First-principles data

compound  space group  case  method  remark  formation energy [eV]
GeSi4C5  P3m1  neutral Ge-on-Si antisite (site 4 of 4), 40-atom cell, from the pure elements  PBE  doubtful: it includes the strain energy of another functional's geometry  1.38